First-principles data

cesium hafnium oxide Cs4HfO4 (P21/c, #14) by MPB, on r2SCAN with the gap of HSE06 => least pitch of two waveguides at 532 nm 1346 nm
Zn3SeS2 (P3m1, #156) by MPB, on r2SCAN with the gap of HSE06 => least pitch of two waveguides at 532 nm 628 nm
Zn4SeS3 (R3m, #160) by MPB, on r2SCAN with the gap of HSE06 => least pitch of two waveguides at 532 nm 638 nm
indium hafnium oxide In2HfO5 (Pnma, #62) by MPB, on r2SCAN with the gap of HSE06 => least pitch of two waveguides at 532 nm 849 nm
Mg2SiSe4 (Pnma) by MPB, on r2SCAN with the gap of HSE06 => least pitch of two waveguides at 532 nm 610 nm
strontium tungsten oxide Sr5W3O14 (Cc, #9) by MPB, on r2SCAN with the gap of HSE06 => least pitch of two waveguides at 532 nm 860 nm
SrSnTeO6 (P312, #149) by MPB, on r2SCAN with the gap of HSE06 => least pitch of two waveguides at 532 nm 1288 nm
strontium magnesium arsenide SrMg2As2 (P-3m1, #164), gap: G0W0, wavelength: 532, height: 106 by MPB, on r2SCAN with the gap of G₀W₀@r2SCAN => least pitch of two waveguides at 532 nm 463 nm
lanthanum zinc oxide La2ZnO4 (Pnma, #62) by MPB, on r2SCAN with the gap of HSE06 => least pitch of two waveguides at 532 nm 1042 nm
Sr2Si5N8 (Pmn21, #31) by MPB, on r2SCAN with the gap of HSE06 => least pitch of two waveguides at 532 nm 907 nm
strontium zinc oxide SrZnO2 (Pnma, #62) by MPB, on r2SCAN with the gap of HSE06 => least pitch of two waveguides at 532 nm 1048 nm